Calculated properties

r2SCAN+D3(BJ)-ATM run on AlNaCs2Br6 (space group Fm-3m, No. 225) finished: electron effective mass = 0.37 m_e
DFT (PBEsol) run on BaSr3C8 (space group C2) finished: electron effective mass = 0.53 m_e
DFT (PBEsol) run on Ba2CuAgO3 (space group Cm) finished: electron effective mass = 0.78 m_e
vdW-DF2 run on SrZnO2 (strontium zinc oxide) (space group R-3m, No. 166) finished: electron effective mass = 0.26 m_e
r2SCAN meta-GGA run on Zn3Mg2S2Te3 (space group R3m, No. 160) finished: electron effective mass = 0.23 m_e
DFT (PBEsol) run on YRbTe2 (space group P-3m1, No. 164) finished: electron effective mass = 0.49 m_e
SCAN+rVV10 run on Bi2Ag2Ba2SeS5 (space group Pm, No. 6) finished: electron effective mass = 0.35 m_e
HSE06 hybrid DFT run on In4YP5 (space group I-4m2, No. 119) finished: electron effective mass = 0.13 m_e